DFT results

1. scheelite lutetium orthoniobate, (001) surface, slab thickness = 10.7 Å: r2SCAN electron affinity 3.61 eV